## LaNdSe₃ (Pnma, No. 62)
derived from a search for surface states (r2SCAN+rVV10) results
remark: 4f levels left out
surface-to-bulk band gap ratio (semilocal DFT): 100 %

## Cd4Te3S (Pmm2)
derived from a search for surface states (r2SCAN+rVV10) results
remark: may differ on a face or cut of like energy
surface-to-bulk band gap ratio (semilocal DFT): 100 %

## Ho₃ScO₆ (R3̄, No. 148)
derived from a search for surface states (r2SCAN) results
remark: may differ on a face or cut of like energy; 4f levels left out
surface-to-bulk band gap ratio (semilocal DFT): 66 %

## GaGeSe (R3̄m, No. 166)
derived from a search for surface states (r2SCAN) results
surface-to-bulk band gap ratio (semilocal DFT): 100 %

## stannite Cu₂CdSiTe₄ (I4̄2m, No. 121)
derived from a search for surface states (r2SCAN) results
surface-to-bulk band gap ratio (semilocal DFT): 100 %

## GaAlN2 (Pna21)
derived from a search for surface states (r2SCAN) results
surface-to-bulk band gap ratio (semilocal DFT): 75 %

## tetragonal PbTiO3 (P4mm)
derived from a search for surface states (r2SCAN) results
remark: may differ on a face or cut of like energy
surface-to-bulk band gap ratio (semilocal DFT): 100 %

## BaCd₂O₃ (Pmmn, No. 59)
derived from a search for surface states (r2SCAN) results
surface-to-bulk band gap ratio (semilocal DFT): 100 %

## Ga₃BN₄ (Cm, No. 8)
derived from a search for surface states (r2SCAN) results
surface-to-bulk band gap ratio (semilocal DFT): 84 %

## α-Nd₂S₃
derived from a search for surface states (r2SCAN+rVV10) results
remark: 4f levels left out
surface-to-bulk band gap ratio (semilocal DFT): 100 %

## CuAl₃P₂Se₂ (P4̄m2, No. 115)
derived from a search for surface states (r2SCAN) results
surface-to-bulk band gap ratio (semilocal DFT): 100 %

## Y₄O₄S₃ (Amm2, No. 38)
derived from a search for surface states (r2SCAN) results
surface-to-bulk band gap ratio (semilocal DFT): 84 %

## Ag3NSeO3 (R3c)
derived from a search for surface states (r2SCAN) results
surface-to-bulk band gap ratio (semilocal DFT): 96 %

## SrAg₂SiS₄ (I222, No. 23)
derived from a search for surface states (r2SCAN+rVV10) results
remark: may differ on a face or cut of like energy
surface-to-bulk band gap ratio (semilocal DFT): 98 %

## Sr₄Ga₆O₁₃ (Iba2, No. 45)
derived from a search for surface states (r2SCAN) results
surface-to-bulk band gap ratio (semilocal DFT): 94 %

## CuCdGaS₃ (Cc, No. 9)
derived from a search for surface states (r2SCAN+rVV10) results
remark: may differ on a face or cut of like energy
surface-to-bulk band gap ratio (semilocal DFT): 100 %